{"compound": "monoclinic Br2I4Rb2U", "space_group": "C2/m, No. 12", "method": "r2SCAN+U", "electron effective mass m* [m_e]": 21.00}
{"compound": "monoclinic Au4Cu5Zn", "space_group": "C2/m, No. 12", "method": "DFT-r2SCAN", "shortest Cu–Au distance [Å]": 2.61, "Cu–Cu nearest-neighbor distance [Å]": 2.65, "shortest Cu–Zn distance [Å]": 2.69}
{"compound": "cubic CLa3Sb", "space_group": "Pm-3m, No. 221", "method": "r2SCAN+rVV10", "total DOS at the Fermi energy calculated with SOC [per eV per atom]": 0.71}
{"compound": "orthorhombic CrO4P", "space_group": "Pnma, No. 62", "method": "r2SCAN+U", "mean atoms-in-molecules (AIM) basin volume for Cr [Å3]": 7.9, "mean atoms-in-molecules (AIM) basin volume for P [Å3]": 2.7, "mean atoms-in-molecules (AIM) basin volume for O [Å3]": 13.4}
{"compound": "monoclinic BrS4V", "space_group": "C2/c, No. 15", "method": "r2SCAN+rVV10", "formation energy [eV atom⁻¹]": -0.5}
{"compound": "triclinic C20H22N8Pd", "space_group": "P-1, No. 2", "method": "r2SCAN+rVV10", "E above hull [meV per atom]": 176, "cohesive energy (E_coh) [eV atom⁻¹]": 4.91, "mass density [g/cc]": 1.74}
{"compound": "orthorhombic MnNiP2", "space_group": "Pmc21, No. 26", "method": "DFT-r2SCAN", "remark": "metallic, and in good metals electrons carry most of the heat", "bulk/shear modulus ratio": 0.94, "compressional wave velocity [km s⁻¹]": 6.09, "S-wave velocity VS [km s⁻¹]": 4.04, "Debye velocity [km s⁻¹]": 4.42, "Debye temperature [K]": 573, "lower limit of lattice thermal conductivity [W/m-K]": 1.5}
{"compound": "monoclinic AuLa3ORh", "space_group": "P21/m, No. 11", "method": "DFT-r2SCAN", "bare Drude plasma energy [eV]": 1.90, "smallest principal Drude plasma energy ħω_p [eV]": 1.49, "lowest plasmon energy [eV]": 11.63, "localised surface plasmon Q factor (−ε1/ε2) for 633 nm light": 0.08, "solar-weighted absorptance of an optically thick sample [%]": 50, "visible light transmission (VLT) through a 10 nm film [%]": 42}
{"compound": "TmNi10Si2", "space_group": "P4/nmm", "method": "DFT-r2SCAN", "Drude plasma energy ħΩ_p [eV]": 2.99, "Fermi-surface rms average of vF [×10⁵ m/s]": 2.27, "interconnect figure of merit ρλ [×10⁻¹⁶ Ω m²]": 14.4, "smallest principal plasma frequency [eV]": 2.74, "maximum Drude plasma frequency [eV]": 3.10, "resistivity scaling figure of merit ρλ for the best axis [×10⁻¹⁶ Ω m²]": 13.6}
{"compound": "monoclinic Ga2La8Pt", "space_group": "C2/m, No. 12", "method": "DFT-r2SCAN", "Drude plasma energy ħΩ_p [eV]": 2.12, "Fermi-surface rms average of vF [×10⁵ m/s]": 2.63, "interconnect figure of merit ρλ [×10⁻¹⁶ Ω m²]": 30.7, "smallest principal plasma frequency [eV]": 1.74, "maximum Drude plasma frequency [eV]": 2.31, "resistivity scaling figure of merit ρλ for the best axis [×10⁻¹⁶ Ω m²]": 26.2}
{"compound": "rhombohedral InSe6Ti3", "space_group": "R-3, No. 148", "method": "r2SCAN+rVV10", "wavelength at the reflectance minimum [nm]": 520, "reflectivity at the bottom of the spectral dip [%]": 24}
{"compound": "monoclinic Ca2NpO6V", "space_group": "P21/c, No. 14", "method": "r2SCAN+U", "average Bader charge of Ca [e]": 1.60, "average Bader charge of Np [e]": 2.60, "average Bader charge of V [e]": 1.99, "average Bader charge of O [e]": -1.30}